DFT results

* PtV3N (Pmmm): MS-PBEl (remark: doubtful: it includes the strain energy of another functional's geometry) formation energy -0.74 eV atom⁻¹
* Zn3HgMgS5 (R3m): r2SCAN+D3(BJ) (remark: doubtful: it includes the strain energy of another functional's geometry) formation energy -0.99 eV atom⁻¹
* La3CSb (Pm-3m): r2SCAN formation energy -0.74 eV atom⁻¹
* RhCoIr2Ba2B4 (C222): MACE-MPA-0 (machine-learned potential) formation energy -0.44 eV atom⁻¹
* GaZnPdBa (R3m): PET-MAD-S 1.6 (machine-learned potential) formation energy -0.57 eV atom⁻¹
* PtIrMnV (Pmmm): MACE-MPA-0 (machine-learned potential) formation energy -0.46 eV atom⁻¹
* Ir4Ga3Ge (P4/mmm): HSE06 formation energy -0.42 eV atom⁻¹
* SnVHfS6 (R3): vdW-DF3-opt1 formation energy -1.01 eV atom⁻¹